Calculated properties

PET-OMAD-S (machine-learned potential) run on Ba3SnN (space group P63/mmc) finished: elastic constant C44 = 1.10 GPa, Poisson's ratio (Hill average) = 0.362, longitudinal speed of sound in a polycrystal = 2.326 km/s, transverse speed of sound in a polycrystal = 1.083 km/s, elastic Debye temperature = 112.7 K
SevenNet-l3i5 (machine-learned potential) run on Co4Cu (space group I4/m) finished: elastic constant C44 = 130.7 GPa, Poisson's ratio (Hill average) = 0.342, longitudinal speed of sound in a polycrystal = 5.830 km/s, transverse speed of sound in a polycrystal = 2.859 km/s, elastic Debye temperature = 429.8 K
PET-MAD-S 1.6 (machine-learned potential) run on Nb3Ru4Cu (space group I4/mmm) finished: elastic constant C44 = 80.24 GPa, Poisson's ratio (Hill average) = 0.309, longitudinal speed of sound in a polycrystal = 5.535 km/s, transverse speed of sound in a polycrystal = 2.910 km/s, elastic Debye temperature = 391.6 K
r²SCAN run on ordered Cd0.5Zn0.5Si0.5Ge0.5As2 (space group I-4) finished: elastic constant C44 = 51.18 GPa, highest zone-centre vibration of the computed cell = 376.2 cm⁻¹, energy of mixing from CdZnSi2As4 and CdZnGe2As4 in the I-4 structure = 1.910 meV/atom, Poisson's ratio (Hill average) = 0.265, longitudinal speed of sound in a polycrystal = 4.841 km/s, transverse speed of sound in a polycrystal = 2.739 km/s
SevenNet-l3i5 (machine-learned potential) run on ZrNbCN (space group P4mm) finished: elastic constant C44 = 102.0 GPa, Poisson's ratio (Hill average) = 0.275
MEAM (force field) run on MnFe5Ni4 (space group P4mm) finished: elastic constant C44 = 77.70 GPa, Poisson's ratio (Hill average) = 0.342, longitudinal speed of sound in a polycrystal = 5.597 km/s, transverse speed of sound in a polycrystal = 2.745 km/s, elastic Debye temperature = 405.4 K
PET-OMAD-S (machine-learned potential) run on LaRhAgGa2 (space group P4/nmm) finished: elastic constant C44 = 18.03 GPa, Poisson's ratio (Hill average) = 0.396, longitudinal speed of sound in a polycrystal = 3.554 km/s, transverse speed of sound in a polycrystal = 1.472 km/s, elastic Debye temperature = 184.4 K
GGA-PBEsol run on reidite (ZrSiO4) finished: elastic constant C44 = 94.68 GPa, Poisson's ratio (Hill average) = 0.304, longitudinal speed of sound in a polycrystal = 8.678 km/s, transverse speed of sound in a polycrystal = 4.607 km/s, elastic Debye temperature = 716.6 K [lab value: ZrSiO4 (phase not stated): Poisson's ratio = 0.25 (298 K); ZrSiO4 (zircon (metamict)): transverse speed of sound = 4.086 km/s (298 K, metamict, radiation-damaged; Hill average, ultrasonic pulse); ZrSiO4 (zircon, I41/amd): Debye temperature = 725 K (from elastic constants); ZrSiO4 (zircon, metamict): longitudinal speed of sound = 8.308 km/s (single crystal, 298 K, metamict (radiation-damaged), Hill average from single-crystal elastic constants, ultrasonic pulse)]